ωB97M-V/SMD//B3LYP-D4 predicts that the third transition state in the aqueous cleavage of the Si-P bond of SiH2(OH)-PH2 (a cluster model of phosphorus-doped silicon) by F⁻ with NH4⁺ (3 further explicit waters, etchant at 1 mol/L, its parts already together, associative path; at this point: H transfer) has an intrinsic atomic orbital charge on the central Si of 1.44 e and an intrinsic atomic orbital charge on the leaving P of -0.51 e.
DD-PBE0 on HSE06 geometries gives the N–N complex (N_O–N_O) in indium gallium zinc oxide (InGaZnO4) in #10 (Ga and Zn ordered in rows, charge +1, spin 1/2, on the O site with 2 Ga and 2 Zn at a mean 1.99 Å and the O site with 2 Ga and 2 Zn at a mean 1.99 Å, about C2h symmetry, nucleus: O with 1 Zn at 2.01 Å and 3 In at 2.17 to 2.20 Å, 3.44 Å from the atom with the most spin, mean of 4 alike) an isotropic ¹⁷O hyperfine coupling a of -2.06 MHz, an axial ¹⁷O hyperfine coupling b (A∥ = a + 2b) of -0.79 MHz, a quadrupole coupling eQVzz/h of ¹⁷O of -1.10 MHz and a net spin on the atom (in its Voronoi cell) of 0.004 electrons.
rev-vdW-DF2//r2SCAN+rVV10 gives the ligand transfer F* + SiBr4 → Br* + SiFBr3, which hands Br to a top Zr atom (originally bonded to 6 F) on β-ZrF4 (100) facet (1.54 nm² cell) (remark: not checked against measurements) an adsorption energy before reaction (negative if bound) of -0.35 eV, a reaction energy (from the separated reactants to the adsorbed products, before desorption) of -0.38 eV and a reaction energy (from the separated reactants to the separated products, in the surface's lowest form found) of -0.20 eV.
HSE06-D3(BJ)//r2SCAN+rVV10 gives the reaction Al(CH3)2* + H* → AlCH3* + CH4(g) (elimination from an adsorbed fragment; the group's CH3 leaves with the other site's H) at two bonded surface atoms (In-H and N-Al(CH3)2) on otherwise clean InN(10-10) (1.61 nm² cell) (remark: not checked against measurements; its electronic state is in doubt; the surface rearranged as it relaxed) a reverse barrier (from the adsorbed products) of 1.46 eV.
rev-vdW-DF2 gives an ordered monolayer of the phosphonic acid C12H11O3P (R-PO(OH)2 → RPO3H* + ½ H2, R = biphenyl-4-yl) on adsorbate-free Al(111) surface (4.15 molecules per nm², 2 per cell) (remark: this kind of calculation missed its lab check; a proton has passed between the heads, so the equation gives their average form) a monolayer thickness (from the uncoated surface's top atom to the molecules', not counting H) of 11.1 Å.
GGA-PBEsol predicts that diffusion of rhenium atoms along the Σ9 coincidence-site-lattice symmetric tilt boundary (221)[1-10] in fcc iridium (remark: the same calculation in r2SCAN missed its lab check) has an energy of the substitutional Re above the most stable state of Re there of 0.00 eV, an energy of the pair of substitutional Re and a vacancy on Ir sites above the most stable state of Re there of 1.64 eV and an energy of the Re interstitial or interstitialcy above the most stable state of Re there of 2.96 eV.
B3LYP-D4/C-PCM gives the second transition state in the aqueous cleavage of the Si-C bond of SiF3-CH2SiH3 (a cluster model of SiC or SiCO) by OH⁻ with N(CH3)4⁺ (3 further explicit waters, etchant at 1 mol/L, its parts already together, associative path; at this point: Si-O forms, Si-C breaks and H transfer) a Si-C distance (bond to the leaving group) of 2.267 Å, a magnitude of the imaginary frequency of 1404 cm-1, a Si-O distance (forming bond) of 1.860 Å and an angle between the forming bond and the bond to the leaving group of 76 degrees.
r2SCAN+rVV10 gives the band of the antisymmetric Rh-N stretch of NH2 bonded to two Rh (2 modes per cell) at the reacting site after the step N2H4 → NH2* + NH2* (N2H4 dissociates at its N-N bond) on bare rhodium (111) substrate (1.0 nm² cell) (remark: not checked against measurements; the product may have lower forms) an infrared intensity (per cell, field normal to the surface) of 0.0 km/mol.
transition-state theory on HSE06-D3(BJ)//r2SCAN+rVV10 predicts that the ligand transfer F* + BCl3 → Cl* + BFCl2, which hands Cl to a top Ba atom (originally bonded to 7 F) on BaF2(111) surface (1.48 nm² cell) (remark: r2SCAN+rVV10 missed its lab check on barriers; a lower path may exist; the products lie above the transition state; the saddle may be that of another motion) has a log10 of the rate constant of crossing the barrier in s⁻¹ (from the adsorbed state, 150 °C) of 8.0, a log10 of the rate constant of crossing the barrier in s⁻¹ (from the adsorbed state, 250 °C) of 9.0 and a log10 of the rate constant of crossing the barrier in s⁻¹ (from the adsorbed state, 350 °C) of 9.7.
r2SCAN+rVV10 gives the band of the antisymmetric Al-N stretch of NH bonded to three Al (9 modes per cell) on AlN(10-10), with one OH on each top Al and one H on each top N (0.9 nm² cell) (remark: not checked against measurements) an infrared intensity (per cell, field normal to the surface) of 1.9 km/mol.
r2SCAN meta-GGA predicts that an O atom (bonded to 3 In and 1 Ga; 3.27 Å from the defect) at an O vacancy (charge 0; the missing O was bonded to 4 In; nearest metals In at 1.7 Å, In at 2.2 Å, In at 2.4 Å, In at 2.8 Å and In at 3.3 Å) in amorphous In-Ga-O with In:Ga = 3:1 (remark: not checked against measurements; a learned potential made the glass; it may ionize in a larger cell; with the core hole its sign may differ) has an initial-state O 1s binding-energy shift (relative to its element's mean in the defect-free film) of -0.25 eV and an initial-state O 1s binding-energy shift (relative to the same atom without the defect) of -0.03 eV.
PBEsol on r2SCAN geometries predicts that a substitutional Pd impurity at the P site (Pd_P) in molybdenum phosphide (MoP) in #187 (rich limits set by the pure elements or spontaneous vacancies, ignoring other compounds) (remark: not checked against measurements) has a solution energy (Mo-rich, Pd from bulk Pd) of 1.72 eV and a solution energy (P-rich, Pd from bulk Pd) of 3.25 eV.